Simulation summary

1. Mg2MnPd3 (space group P-3m1), (10-10) surface, 3.8 Å film: HSE06 (remark: not the ground state) calculated electronic band gap 0.0 eV
2. Zr3Pt2AuAl3 (space group P31m), Pd substituting for Pt, 1 in 6: optB88-vdW DOS within ~0.4 eV of EF 0.554 states/eV per atom
3. CsK3Na4Se2Te2 (space group I4mm): PBEsol+D3(BJ) (remark: doubtful) hole eff. mass (directional harmonic avg.) 1.047 m0
4. Ca5Mg4Al (space group P4/mmm), (101) surface, 7.6 Å film: r2SCAN (remark: doubtful) DOS within ~0.2 eV of EF 0.873 states/eV per atom
5. CuCoGaO₄ (space group Imma): r2SCAN (remark: not the ground state; doubtful) DOS within ~0.4 eV of EF 0.297 states/eV per atom, spin polarisation in the vicinity of the Fermi level -85.87 %
6. AcSbOSe₂ (space group P4/nmm), two-dimensional structure, 1 layer: LDA E_vac − E_VBM 5.2 eV
7. Cu5PdAu6In4 (space group Fmmm): r2SCAN (remark: doubtful) DOS within ~0.4 eV of EF 0.328 states/eV per atom, alloy formation enthalpy from the Pmmm parent compounds Pd₃Au₃In₂ and Cu₃Au₃In₂ 3.515 meV per atom
8. UBC(100) surface (space group Cmcm), 9.0 Å film: r²SCAN+SOC DOS within ~0.2 eV of EF 1.335 states/eV per atom
9. Cs₂LaBiSe₄ (space group P2/m): r2SCAN a-axis length 7.645 Å, cell length b 4.421 Å, length of lattice vector c 8.763 Å, volumetric mass density 5.448 g/cm^3, average nearest-neighbor distance 3.158 Å, conventional unit cell angle β 106.9 degrees
10. Ga (space group Cmcm): TM DOS within ~0.2 eV of EF 0.349 states/eV per atom, ⟨vF⟩ 13.49 10⁵ m/s
11. TiMoAlC (space group P6₃mc), neutral vacant Mo site (VMo), 32-atom cell: HSE06 DOS within ~0.4 eV of EF 0.334 states/eV per atom
12. Ta₂Si (space group I4/mcm), substitutional Lu on the Ta site (LuTa), 1 in 16: HSE06 DOS within ~0.4 eV of EF 0.438 states/eV per atom
13. HfIrCoIn(110) surface (space group F4̄3m), 9.0 Å film: PBEsol DOS within ~0.2 eV of EF 0.582 states/eV per atom, largest atomic spin magnetic moment 0.574 Bohr magnetons
14. VMoTaO6 (space group P-421m), (100) surface, 9.5 Å film: HSE12 (remark: doubtful: it includes the strain energy of another functional's geometry) surface energy σ 1.4 J/m2
15. SrCa3Y2O6 (space group Cm): r2SCAN formation energy per atom -3.1 eV atom⁻¹
16. Sn₂SeSC₂N₂F₂ (space group Pmn2₁): r²SCAN+rVV10 cell volume per atom 20 Å^3/atom
17. In₅Ga₃PAs₇ (space group Pmm2), substitutional Zn on the Ga site (ZnGa) (next to 3 As and 1 P), 1 in 6: HSE06 calculated widest band gap in the vicinity of the Fermi level 0.616 eV, calculated gap between the highest occupied and lowest unoccupied levels 0.000 eV
18. Sr₃CaIrO₆ (space group R3̄c), substitutional N on the O site (NO), 1 in 24: HSE06 (remark: doubtful: the cells may differ in a second way, such as a distortion that only some of them made, so their differences needn't come from the stated change) calculated widest band gap in the vicinity of the Fermi level 1.827 eV, calculated gap between the highest occupied and lowest unoccupied levels 1.381 eV
19. Mg₁₄YSc (space group P4/mmm), neutral Y-on-Sc antisite defect (YSc), 64-atom cell, from the pure elements: r2SCAN formation energy -0.3 eV
20. La2CoAl8 (space group P4/mmm): r2SCAN DOS within ~0.4 eV of EF 0.328 states/eV per atom
21. V₂W₃N₅ (space group P6̄m2), substitutional Nb on the vanadium site (Nb_V), 1 in 8: r2SCAN (remark: doubtful: the cells may differ in a second way, such as a distortion that only some of them made, so their differences needn't come from the stated change) DOS within ~0.4 eV of EF 0.357 states/eV per atom
22. Hf₅Ge₃ (space group P6₃/mcm), substitutional In on the Hf site (InHf) (8-fold site), 1 in 20: r²SCAN+D3(BJ)-ATM+SOC substitutional energy 2.2 eV
23. Ru₄RhNi(112̄0) surface (space group P3m1), 8.0 Å film: r2SCAN average nearest-neighbor distance 2.512 Å, film thickness (nucleus to nucleus) 6.604 Å, shortest interatomic distance d_min 2.362 Å
24. Mg₃HfPd₄(110) surface (space group P4/mmm), 9.2 Å film: r2SCAN surface energy σ 1.3 J/m2